Simulation summary

ScYN2 in P4/mmm, tetragonal by optB86b-vdW -> compression modulus 182 GPa
Ni3Co3Mn2 in P-4m2, tetragonal by MACE-MPA-0 (machine-learned potential) -> compression modulus 178 GPa
PbGe in F-43m, cubic by PBEsol -> compression modulus 42 GPa
cadmium telluride by PBE+D3(BJ) -> compression modulus 40 GPa [expt.: bulk modulus 42.4 GPa (zincblende)]
BiCsO2 in R-3m, rhombohedral by PBE+D3(BJ) -> compression modulus 69 GPa
Ba2Te3 in I4_1md, tetragonal by MACE-MPA-0 (machine-learned potential) -> compression modulus 28 GPa
BiGaNi2 in Pmn2_1, orthorhombic by MACE-MPA-0 (machine-learned potential) -> compression modulus 87 GPa
FeRuAl2O6 in R3, rhombohedral by PET-OMat-S (machine-learned potential) -> compression modulus 180 GPa
fluorite-type barium chloride by PBE+D3(BJ) -> compression modulus 32 GPa [expt.: BaCl2 (Pnma): bulk modulus 47.2 GPa]
Bi2GaTl in P4/mmm, tetragonal by PET-MAD-S 1.6 (machine-learned potential) (remark: doubtful: it relaxed to a cell whose proportions differ from the given one's by over 8%) -> compression modulus 39 GPa
W5Ge3Si7 in Fmm2, orthorhombic by MACE-MPA-0 (machine-learned potential) -> compression modulus 260 GPa
B2 AgSc in Pm-3m, cubic by PBEsol -> compression modulus 93 GPa
rock salt yttrium bismuthide in Fm-3m, cubic by PBEsol -> compression modulus 60 GPa
HgCd2S2Te in P3m1, trigonal by r2SCAN -> compression modulus 51 GPa
Al3As2Sb in I-4m2 by PBEsol -> compression modulus 65 GPa
AlGaIn2S6 in P-6m2, hexagonal by PBEsol -> compression modulus 83 GPa